Within r2SCAN, GeTe (germanium(II) telluride) in R3m (polar rhombohedral structure, [10-11] uniaxial tension, remaining stresses fully relaxed) is found to have a σ$_{true}$ (tension, ε = 1%) of 0.29 GPa, a σ$_{true}$ (tension, ε = 2.5%) of 0.66 GPa, a σ$_{true}$ (tension, ε = 5%) of 1.05 GPa, a σ$_{true}$ (tension, ε = 7.5%) of 1.30 GPa, a σ$_{true}$ (tension, ε = 10%) of 1.51 GPa and a σ$_{true}$ (tension, ε = 12.5%) of 1.63 GPa.
AlAs (aluminium arsenide) in F-43m ([100] tensile test at a constant confining pressure of 8 GPa, other stresses relaxed, stress and strain measured from the hydrostatically compressed state) was studied in PBEsol, where its σ$_{true}$ (tension, ε = 15%) equals 14.7 GPa, its σ$_{true}$ (tension, ε = 17.5%) equals 17.7 GPa and its σ$_{true}$ (tension, ε = 20%) equals 20.5 GPa.
Within PBEsol, ScN (scandium(III) nitride) in Fm-3m (stretched along [100], otherwise unconstrained) (remark: past the first instability in r2SCAN) is found to have a σ$_{true}$ (tension, ε = 5%) of 14.2 GPa, a σ$_{true}$ (tension, ε = 7.5%) of 18.4 GPa, a σ$_{true}$ (tension, ε = 10%) of 21.3 GPa, a σ$_{true}$ (tension, ε = 12.5%) of 23.2 GPa, a σ$_{true}$ (tension, ε = 15%) of 24.2 GPa and a σ$_{true}$ (tension, ε = 17.5%) of 24.7 GPa.
RuSi in Pm-3m (in uniaxial strain normal to (111), lateral lattice held) was studied in r2SCAN (remark: past the first instability in r2SCAN), where its σ$_{true}$ (tension, ε = 45%) equals 33.6 GPa, its σ$_{true}$ (tension, ε = 48%) equals 33.6 GPa, its σ$_{true}$ (tension, ε = 51%) equals 33.7 GPa, its σ$_{true}$ (tension, ε = 54%) equals 33.7 GPa, its σ$_{true}$ (tension, ε = 57%) equals 33.7 GPa and its σ$_{true}$ (tension, ε = 60%) equals 33.7 GPa.
An ordered alloy with Rh on 1 of 16 Cu sites in Cu in Fm-3m (neutral Cu15Rh cell of symmetry Im-3m, in tension along [110], other stresses relaxed) was studied in RPBE, where its σ$_{true}$ (tension, ε = 1%) equals 1.19 GPa, its σ$_{true}$ (tension, ε = 2.5%) equals 2.70 GPa, its σ$_{true}$ (tension, ε = 5%) equals 4.21 GPa, its σ$_{true}$ (tension, ε = 6.2%) equals 4.59 GPa, its σ$_{true}$ (tension, ε = 7.5%) equals 4.71 GPa and its σ$_{true}$ (tension, ε = 8.8%) equals 4.67 GPa.
SiC in F-43m (under a constant hydrostatic pressure of 8 GPa, in tension along [100], other stresses relaxed, stress and strain counted from the hydrostatic state) was studied in PBEsol, where its σ$_{true}$ (tension, ε = 15%) equals 56.8 GPa, its σ$_{true}$ (tension, ε = 17.5%) equals 66.1 GPa, its σ$_{true}$ (tension, ε = 20%) equals 74.8 GPa, its σ$_{true}$ (tension, ε = 22.5%) equals 82.9 GPa, its σ$_{true}$ (tension, ε = 25%) equals 90.2 GPa and its σ$_{true}$ (tension, ε = 27.5%) equals 96.6 GPa.
Al$_{3}$Sc (scandium trialuminide) in Pm-3m (L12 phase, uniaxially strained perpendicular to the (111) planes, in-plane lattice constrained) was studied in PBEsol, where its σ$_{true}$ (tension, ε = 1.2%) equals 2.27 GPa, its σ$_{true}$ (tension, ε = 3%) equals 5.24 GPa, its σ$_{true}$ (tension, ε = 6%) equals 9.10 GPa, its σ$_{true}$ (tension, ε = 9%) equals 11.9 GPa, its σ$_{true}$ (tension, ε = 12%) equals 14.0 GPa and its σ$_{true}$ (tension, ε = 15%) equals 15.2 GPa.
Within r2SCAN, an ordered alloy with Pb substituting for 1 of 16 W atoms in W (wolfram) in Im-3m (neutral W$_{15}$Pb supercell, space group Pm-3m, uniaxial tension along [100], transverse stresses relaxed) is found to have a σ$_{true}$ (tension, ε = 15%) of 22.7 GPa, a σ$_{true}$ (tension, ε = 17.5%) of 23.1 GPa, a σ$_{true}$ (tension, ε = 18.8%) of 22.9 GPa and a σ$_{true}$ (tension, ε = 20%) of 21.4 GPa.
Within RPBE, Ru (elemental ruthenium) in Fm-3m (strained along the (100) plane normal, no lateral cell relaxation) is found to have a σ$_{true}$ (tension, ε = 1.2%) of 5.14 GPa, a σ$_{true}$ (tension, ε = 3%) of 12.1 GPa and a σ$_{true}$ (tension, ε = 6%) of 22.4 GPa.